Calculated properties

When Cs2 Na2 S3 Se1 Zr1 (space group P1) is calculated with DFT (r2SCAN), the CBM effective mass is 0.65 m₀.

When gallium vanadium oxide (GaVO4) (space group Cmcm) is calculated with MS-B86bl, the CBM effective mass is 2.52 m₀.